trigonal ordered ZnS0.25Se0.25Te0.5 in P3m1 / GW (G0W0 from PBEsol) / theoretical E_g (direct): 1.178 eV